We ran PBEsol on Hf2SiGeO8 (Pmma) and found that its hole mass (harmonic mean over directions) is 1.764 m_e.
We ran HSE06+D3 on silyl fluoride (P21/c) (+2.25% shear, axes [001] and [010]) (remark: doubtful) and found that its hole mass (harmonic mean over directions) is 2.746 m_e.
When CsGeO6Cl (P312) (-0.8% uniaxial strain along [11-20]) is calculated with PBEsol (remark: doubtful), the hole mass (harmonic mean over directions) is 5.158 m_e.
We ran GLLB-SC on Sr2AsI (R-3m) and found that its hole mass (harmonic mean over directions) is 0.807 m_e.
When Al3N2P (Cmc21) is calculated with PBEsol (remark: doubtful), the hole mass (harmonic mean over directions) is 0.952 m_e.
We ran OFR2 on MgK2SnS4 (P-42m) (in the MgAg2SnS4 lattice) and found that its hole mass (harmonic mean over directions) is 2.032 m_e.
When RbMgCrI6 (P312) is calculated with r2SCAN (remark: doubtful), the hole mass (harmonic mean over directions) is 0.894 m_e.
We ran AK13 on Mg2HgZn2Se5 (R3m) and found that its hole mass (harmonic mean over directions) is 0.555 m_e.